First-principles data

GaScO3 (space group R-3, No. 148) by r²SCAN → first-order pressure coefficient of the electronic gap 20.4 meV/GPa, computed V(dE_g/dV) -4.23 eV, computed change in the smallest direct energy gap per unit volumetric strain -4.11 eV, K 208 GPa
Zn3Co2Zr3 (space group P-62m, No. 189) by r²SCAN + SOC → m_L(Co) with spins along the c direction 0.030 μ_B, local orbital moment on Co for spin quantisation along the a axis 0.040 μ_B
BaAsN (space group P-6m2, No. 187) by r²SCAN+rVV10 → V_zz at the As nucleus 24.0 ×10²¹ V/m², η of the EFG at As 0.00, absolute value of the nuclear quadrupole coupling constant of arsenic 181 MHz, highest ν_NQR(As) 90.3 MHz, V_zz at the N nucleus -7.41 ×10²¹ V/m², η of the EFG at N 0.00
UCu4Ba2Se6 (space group P21/c, No. 14) by r²SCAN → magnetization 0.076 T
Y2LaSb3 (space group Immm, No. 71) by r²SCAN+rVV10 → absorptive part of the interband relative permittivity at 3 eV 11, absorptive part of the interband relative permittivity at 5 eV 10
ScSn (space group I41/amd) by r²SCAN → electronic density of states N(E_F) with SO coupling 0.27 per eV per atom
yttrium selenite (space group P-1, No. 2) by r²SCAN + SOC → valence-band spin splitting Δ_v 0.00 meV, valence-band spin-splitting constant 0.00 eV Å, conduction band spin-splitting energy 0.00 meV, conduction-band spin-splitting coefficient α 0.00 eV Å
Pt2YO6 (space group P-31m, No. 162) by r²SCAN → absorptive part of the interband relative permittivity at 0.5 eV 5.9, absorptive part of the interband relative permittivity at 0.75 eV 6.8, absorptive part of the interband relative permittivity at 1 eV 2.9, absorptive part of the interband relative permittivity at 1.25 eV 0.30, absorptive part of the interband relative permittivity at 1.5 eV 0.44, absorptive part of the interband relative permittivity at 2 eV 0.30
SrAlCmO4 (space group I4mm) by r²SCAN → Al 3p electron count per atom (filled states) 0.7, aluminum 3p band centre (filled states only, valence band top at zero) -4.07 eV, Cm 6d electron count per atom (filled states) 1.2, occupied Cm 6d band center relative to the VBM -2.69 eV, Cm 5f electron count per atom (filled states) 7.1, occupied Cm 5f band center relative to the VBM -1.05 eV
Ga4Nb2Hf (space group I4/mmm, No. 139) by r²SCAN → R(450 nm) 51 %, R(550 nm) 45 %, R(633 nm) 52 %, R(650 nm) 52 %
Rh3Ge2 (space group P-3m1) by r²SCAN → Drude plasma energy ħΩ_p 5.22 eV, root mean square (RMS) electron velocity on the Fermi surface 7.61 ×10⁵ m/s, electrical resistivity times electron MFP 14.5 ×10⁻¹⁶ Ω m², lowest plasma frequency ω_p 5.04 eV, largest principal plasma frequency 5.31 eV, ρ × λ (best axis) 14.3 ×10⁻¹⁶ Ω m²
kuramite SnCu3S4 by r²SCAN → R(450 nm) 21 %, R(550 nm) 22 %, R(633 nm) 23 %, R(650 nm) 23 %
MnRb2I4 (space group P21/m, No. 11) by r²SCAN+U+rVV10 shifted to the HSE06 gap → zero-frequency electronic refractive index 1.83, ε_∞ 3.34, real part of the complex refractive index at 589 nm 1.88, birefringence in the long-wavelength limit 0.013, double refraction for 589 nm light 0.012, V-number 23
PuLiCl5 (space group C2/c, No. 15) by r²SCAN+U → net magnetic moment μ 0.57 Bohr magnetons per atom
Ta5ZrC5 (space group C2/m, No. 12) by r²SCAN → Drude plasma energy ħΩ_p 3.86 eV, root mean square (RMS) electron velocity on the Fermi surface 4.93 ×10⁵ m/s, electrical resistivity times electron MFP 18.0 ×10⁻¹⁶ Ω m², lowest plasma frequency ω_p 3.41 eV, largest principal plasma frequency 4.10 eV, ρ × λ (best axis) 16.3 ×10⁻¹⁶ Ω m²
BiAu2Ba2As (space group P-6m2, No. 187) by r²SCAN+rVV10 (remark: metallic, and in good metals electrons carry most of the heat) → bulk modulus divided by modulus of rigidity 1.82, speed of sound (longitudinal) 3.21 km/s, speed of sound (transverse waves) 1.81 km/s, Debye-averaged speed of sound 2.01 km/s, Debye temperature θ_D 193 K, minimum lattice thermal conductivity 0.39 W/(m K)